First-principles data

1. Sr$_2$LaTaO$_6$ (space group C2/m): HSE06 calculated min. direct gap 5.455 eV, directionally averaged hole effective mass (harmonic mean) 2.937 m0
2. barium oxide (BaO) (space group P6$_3$/mmc), under 4 GPa pressure: HSE06 calculated min. direct gap 3.442 eV; vs experimental value: BaO (NaCl type, Fm-3m) at ambient pressure: smallest direct gap 3.98 eV (single crystal, 2 K, direct gap at X point)
3. Rb2ZrCl6 (space group R-3), +1.2% biaxial strain in the (11-20) plane: HSEsol calculated min. direct gap 4.780 eV
4. Ga$_2$BN$_2$P (space group Imm2), -1% uniaxial deformation along [001]: AM05 calculated min. direct gap 1.410 eV